Simulation summary

ScCoGa5(113) surface (P4/mmm, no. 123), NSP calculation / r2SCAN meta-GGA / surface energy γ 1.28 J/m2
CaLa3Al6Th2O18(01-11) surface (P321, no. 150) / r2SCAN+U / surface energy γ 1.34 J/m2